[ωB97M-V/SMD//B3LYP-D4] first transition state in the aqueous cleavage of the Si-O bond of SiF3-OTi(OH)3 (a cluster model of a silicate of Ti) by HF with H3O⁺, 3 further explicit waters, etchant at 1 mol/L, its parts already together, associative path; at this point: Si-F forms and 2 H transfers: Si(central)–O(leaving) Wiberg index = 0.79, intrinsic atomic orbital (IAO) charge on the Si center = 2.07 e, IAO atomic charge on the departing O atom = -0.87 e, WBI of the forming Si–F bond = 0.20